Computed values

r²SCAN gives the (110) surface of Ti3InN [Pm-3m] (ending in 2 Ti over TiInN) a work function of 3.39 eV.